Computed values

We ran DFT (PBE) on RbZn₂BO₃H₂ (space group R32) and found that its mean electron mass is 0.68 electron masses.
When CuAu-ordered Ga₀.₅Al₀.₅As (space group P4̄m2) (under biaxial strain of -1.5% in the (001) plane) is calculated with PBEsol+D3 (remark: doubtful), the mean electron mass is 0.06 electron masses.